We ran PET-OMat-S (machine-learned potential) on In3Ga2AlP6 (space group C2) (remark: without LO-TO splitting) and found that its maximum zone-center phonon frequency (no LO-TO splitting) is 396 cm⁻¹.
When TlAlPAs (space group R3m) is calculated with PET-OMat-S (machine-learned potential), the elastic constant C44 is 26.12 GPa, the ν_VRH is 0.277, the longitudinal sound velocity v_l (polycrystalline) is 4.186 km/s, the S-wave velocity of the polycrystalline material is 2.324 km/s and the Debye temperature (elastic) is 260.6 K.